According to r2SCAN+rVV10 on rescaled r2SCAN geometries, the V_Si–Br complex in RuSi in Pm-3m (Br coordination: 8 Ru + 6 Si) (remark: not checked against measurements; the small cell strains the interstitial, raising its energy) has a binding energy of interstitial Br to the vacancy (positive if they attract, without zero-point energy) of 6.05 eV and a binding energy of interstitial Br to the vacancy (positive if they attract, with zero-point energy from r2SCAN) of 6.06 eV.